Computed values

Calculations on V_Ge-H_i in alpha-quartz GeO2 (P3_121) (charge 0, spin 1/2, about C1 symmetry, nucleus: H with 1 O at 0.97 Å, part of the defect, 2.2 Å from the atom with the most spin) with HSE06 yield a weakest principal component of the ¹H hyperfine interaction of -5.14 MHz, a ¹H principal hyperfine coupling constant (intermediate in magnitude) of -6.25 MHz and a strongest principal component of the ¹H hyperfine interaction of 12.4 MHz.

Calculations on Zn_Ga-H_i in β-Ga2O3 (charge +1, spin 1/2, on the Ga site with 4 O at a mean 1.84 Å, about C1 symmetry, nucleus: H with 1 O at 1.02 Å, part of the defect, 3.27 Å from the atom with the most spin) with HSE06 yield a weakest principal component of the ¹H hyperfine interaction of -1.53 MHz, a ¹H principal hyperfine coupling constant (intermediate in magnitude) of -1.95 MHz and a strongest principal component of the ¹H hyperfine interaction of 3.47 MHz.

With HSE06, we obtain for Y_Hf-H_i in m-HfO2 (charge +1, spin 1/2, about C1 symmetry, nucleus: H with 1 O at 0.98 Å and 1 Hf at 2.35 Å, part of the defect, 2.82 Å from the atom with the most spin) a weakest principal component of the ¹H hyperfine interaction of -2.21 MHz, a ¹H principal hyperfine coupling constant (intermediate in magnitude) of -4.58 MHz and a strongest principal component of the ¹H hyperfine interaction of 5.21 MHz.